Formula, Space group, Method, Magnetic moment per atom [μB/atom]
HfTiV₂Si₂, Pmma, r²SCAN, 0.0
Cs₂W₃O₈F₄, C2, r2SCAN+rVV10, 0.0
BaPtGe, P2₁3, r²SCAN, 0.0
KCuRh2Se4, R3m, r2SCAN+rVV10, 0.0